Calculated properties

- diamond cubic Si, S(Si) defect, charge +1, spin 1/2, about Td symmetry, nucleus: Si with 4 Si at 2.35 to 2.37 Å, 3.77 Å from the atom with the most spin, mean of 12 alike: r2SCAN on HSE06 geometries ∫(ρ↑ − ρ↓) dV over the atom's Voronoi cell 0.009 electrons
- wurtzite AlN, nearest-neighbor Y(Al)–Zn(Al) pair, charge 0, spin 1/2, about Cs symmetry, nucleus: Y with 5 N at 2.14 to 2.82 Å, part of the defect, 2.17 Å from the atom with the most spin: DD-PBE0 on HSE06 geometries ∫(ρ↑ − ρ↓) dV over the atom's Voronoi cell 0.031 electrons
- wurtzite GaN, nearest-neighbor Cd(Ga)–S(N) pair, charge +1, spin 1/2, about C1 symmetry, nucleus: Cd with 3 N at 2.10 to 2.21 Å and 1 S at 2.40 Å, part of the defect, 2.21 Å from the atom with the most spin: r2SCAN on HSE06 geometries ∫(ρ↑ − ρ↓) dV over the atom's Voronoi cell 0.028 electrons
- corundum (Al2O3), Mo(Al) defect, charge 0, spin 3/2, about C3 symmetry, nucleus: Al with 6 O at 1.82 to 1.99 Å, 3.27 Å from the atom with the most spin, mean of 3 alike: r2SCAN on HSE06 geometries ∫(ρ↑ − ρ↓) dV over the atom's Voronoi cell 0.004 electrons
- 3C-SiC (F-43m), Co on Si's site, 3C polytype, charge -1, spin 2, about D2d symmetry, nucleus: Co with 4 C at 1.99 Å, part of the defect and with the most spin: HSE06 ∫(ρ↑ − ρ↓) dV over the atom's Voronoi cell 2.822 electrons, site-projected net spin of s character (PAW sphere) 0.009 electrons, spin-up minus spin-down p occupation in the atom's PAW sphere 0.166 electrons, integrated d spin density inside the atomic PAW sphere 2.569 electrons
- baddeleyite-type HfO2, Lu(Hf) defect, charge +1, spin 1, about C1 symmetry, nucleus: Lu with 7 O at 2.15 to 2.35 Å, part of the defect, 2.35 Å from the atom with the most spin: DD-PBE0 on HSE06 geometries (remark: a lower, rearranged state exists) ∫(ρ↑ − ρ↓) dV over the atom's Voronoi cell -0.001 electrons
- diamond-cubic Ge, C(i) defect, at the measured lattice, charge +1, spin 1/2, about C2v symmetry, nucleus: Ge with 4 Ge at 2.43 to 2.45 Å, 7.04 Å from the atom with the most spin, mean of 4 alike: r2SCAN on HSE06 geometries ∫(ρ↑ − ρ↓) dV over the atom's Voronoi cell 0.004 electrons
- ZB GaAs, nearest-neighbor Ga(As)–Si(As) pair, charge 0, spin 1/2, about C1 symmetry, nucleus: Ga with 1 Ga at 2.39 Å and 3 As at 2.43 to 2.49 Å, 2.39 Å from the atom with the most spin: r2SCAN on HSE06 geometries (remark: sensitive to the k-mesh) ∫(ρ↑ − ρ↓) dV over the atom's Voronoi cell -0.002 electrons
- zinc-blende SiGe (#216), Au(Si) defect, an ordered alloy, charge +1, spin 1, about C1 symmetry, nucleus: Ge with 3 Si at 2.38 to 2.41 Å and 1 Au at 2.49 Å, 2.49 Å from the atom with the most spin: r2SCAN on HSE06 geometries (remark: the ground state is unsure) ∫(ρ↑ − ρ↓) dV over the atom's Voronoi cell 0.210 electrons
- InGaZnO4 (#10), W(Ga) defect, Ga and Zn ordered in rows, charge +1, spin 1, about Cs symmetry, nucleus: Zn with 4 O at 1.95 to 2.03 Å, 3.24 Å from the atom with the most spin, mean of 2 alike: r2SCAN on HSE06 geometries ∫(ρ↑ − ρ↓) dV over the atom's Voronoi cell 0.006 electrons
- β-Si3N4 (P63/m), Si on N's site next to Ti on Si's site, charge +3, spin 1, on the N site with 3 Si at a mean 1.74 Å, about Cs symmetry, nucleus: Si with 4 N at 1.72 to 1.80 Å, 3.67 Å from the atom with the most spin, mean of 2 alike: r2SCAN on HSE06 geometries ∫(ρ↑ − ρ↓) dV over the atom's Voronoi cell 0.002 electrons
- zinc-blende GaP (F-43m), Ga on P's site, charge 0, spin 1, about C3v symmetry, nucleus: Ga with 4 P at 2.35 to 2.36 Å, 6.05 Å from the atom with the most spin, mean of 3 alike: r2SCAN on HSE06 geometries (remark: the ground state is unsure) ∫(ρ↑ − ρ↓) dV over the atom's Voronoi cell 0.010 electrons